r²SCAN run on magnesium gallium germanide (Mg₆GaGe₂) (space group P6̄2m), (112̄1) slab finished: E_surf = 0.79 J/m2
r²SCAN run on Fe-Ga compound Fe₅Ga₃ (space group Fmm2) finished: net magnetic moment μ = 1.62 Bohr magnetons per atom
PBEsol run on zirconium cobalt phosphide (Zr₂CoP) (space group P2₁/m), (101̄) slab, ISPIN = 1 finished: E_surf = 1.69 J/m2
r²SCAN run on barium tin nitride (Ba₃SnN) (space group P4/mmm) (remark: the magnetic order is undecided) finished: net magnetic moment μ = 0.17 Bohr magnetons per atom
r2SCAN+U run on Sr₂CoSi₂O₇ (space group P4̄2₁m) finished: formation energy from the elements = -3.02 eV per atom
r²SCAN run on barium zinc selenide (Ba₂ZnSe₃) (space group Pnma) finished: formation energy from the elements = -1.88 eV per atom
r²SCAN run on hafnium selenide (HfSe) (space group Fm3̄m), ISPIN = 1 finished: density ρ = 10.84 g/cc, crystal binding energy relative to isolated atoms = 5.24 eV per atom, N(EF) = 0.662 per eV per atom
r²SCAN run on Ge₁₅TaTe₈Se₈ (space group P1), (100) slab (remark: may be polar) finished: E_surf = 0.10 J/m2